At the r2SCAN meta-GGA level, Na2TiO3 [C2/c] shows a mean on site force constant (Na) of 72 N/m, a mean on site force constant (Ti) of 482 N/m and a mean on site force constant (O) of 205 N/m. According to r2SCAN meta-GGA, MoTe2O7 [P21/c] has a mean on site force constant (Mo) of 786 N/m, a mean on site force constant (Te) of 400 N/m and a mean on site force constant (O) of 239 N/m. According to r2SCAN+U, CrMnGeO₆ [P4₂nm] has a mean on site force constant (Mn) of 435 N/m, a mean on site force constant (Cr) of 416 N/m, a mean on site force constant (Ge) of 362 N/m and a mean on site force constant (O) of 263 N/m. At the r2SCAN meta-GGA level, Hf₃Ge [P4₂/n] shows a mean on site force constant (Hf) of 142 N/m and a mean on site force constant (Ge) of 170 N/m. According to r2SCAN+U, ZrMnO₃ [R3c] has a mean on site force constant (Mn) of 133 N/m, a mean on site force constant (Zr) of 337 N/m and a mean on site force constant (O) of 176 N/m. According to r2SCAN meta-GGA, L21 AlTiZr₂ has a mean on site force constant (Zr) of 124 N/m, a mean on site force constant (Ti) of 79 N/m and a mean on site force constant (Al) of 100 N/m. According to r2SCAN+rVV10, C6H6CuN2O4 [C2/c] has a mean on site force constant (Cu) of 196 N/m, a mean on site force constant (C) of 850 N/m, a mean on site force constant (O) of 409 N/m, a mean on site force constant (N) of 660 N/m and a mean on site force constant (H) of 228 N/m. According to r2SCAN meta-GGA, RbCu3S2 [C2/m] has a mean on site force constant (Rb) of 35 N/m, a mean on site force constant (Cu) of 61 N/m and a mean on site force constant (S) of 114 N/m. According to r2SCAN meta-GGA, Cu2ZnO4 [Fd-3m] has a mean on site force constant (Cu) of 310 N/m, a mean on site force constant (Zn) of 165 N/m and a mean on site force constant (O) of 212 N/m. According to r2SCAN+U+rVV10, C₄H₂₀MnN₂O₁₀S₂ [P1̄] has a mean on site force constant (N) of 887 N/m, a mean on site force constant (H) of 239 N/m, a mean on site force constant (Mn) of 140 N/m, a mean on site force constant (C) of 847 N/m, a mean on site force constant (O) of 374 N/m and a mean on site force constant (S) of 695 N/m. At the r2SCAN meta-GGA level, AlPSeS₃ [P1] shows a mean on site force constant (Al) of 191 N/m, a mean on site force constant (P) of 346 N/m, a mean on site force constant (Se) of 143 N/m and a mean on site force constant (S) of 162 N/m. At the r2SCAN+U level, NbCrBiO₆ [Cmm2] shows a mean on site force constant (Bi) of 302 N/m, a mean on site force constant (Cr) of 306 N/m, a mean on site force constant (Nb) of 399 N/m and a mean on site force constant (O) of 192 N/m. According to r2SCAN meta-GGA, gamma2-Mn5Al8 [R3m] has a mean on site force constant (Mn) of 142 N/m and a mean on site force constant (Al) of 118 N/m. According to r2SCAN meta-GGA, Y₃O₈Se₂Cl [Pnma] has a mean on site force constant (Y) of 222 N/m, a mean on site force constant (Se) of 558 N/m, a mean on site force constant (Cl) of 63 N/m and a mean on site force constant (O) of 218 N/m. At the r2SCAN meta-GGA level, Ir₅Ta₄Sb₅ [I4̄] shows a mean on site force constant (Ta) of 265 N/m, a mean on site force constant (Ir) of 268 N/m and a mean on site force constant (Sb) of 200 N/m. At the r2SCAN meta-GGA level, Sn₂ZnNa₆ [C2/m] shows a mean on site force constant (Na) of 24 N/m, a mean on site force constant (Zn) of 70 N/m and a mean on site force constant (Sn) of 65 N/m. According to r2SCAN+U, Sr₆ScCrB₆O₁₈ [R3̄] has a mean on site force constant (Sr) of 120 N/m, a mean on site force constant (Sc) of 238 N/m, a mean on site force constant (Cr) of 391 N/m, a mean on site force constant (B) of 614 N/m and a mean on site force constant (O) of 306 N/m. According to r2SCAN meta-GGA, α-YSF has a mean on site force constant (Y) of 153 N/m, a mean on site force constant (S) of 132 N/m and a mean on site force constant (F) of 89 N/m. According to r2SCAN+U, Ti₂S₃O₁₂ [P1̄] has a mean on site force constant (Ti) of 291 N/m, a mean on site force constant (S) of 1239 N/m and a mean on site force constant (O) of 375 N/m. At the r2SCAN meta-GGA level, Co₂CaP₂ [I4/mmm] shows a mean on site force constant (Ca) of 106 N/m, a mean on site force constant (Co) of 181 N/m and a mean on site force constant (P) of 189 N/m. At the r2SCAN meta-GGA level, YF₃ [Pm3̄m] shows a mean on site force constant (Y) of 289 N/m and a mean on site force constant (F) of 96 N/m. At the r2SCAN+U level, VScO₃ [R3̄] shows a mean on site force constant (Sc) of 256 N/m, a mean on site force constant (V) of 282 N/m and a mean on site force constant (O) of 186 N/m. According to r2SCAN meta-GGA, SrGeN₂ [C2/c] has a mean on site force constant (Sr) of 112 N/m, a mean on site force constant (Ge) of 417 N/m and a mean on site force constant (N) of 241 N/m. At the r2SCAN meta-GGA level, Mn₃As [Cmcm] shows a mean on site force constant (Mn) of 93 N/m and a mean on site force constant (As) of 127 N/m.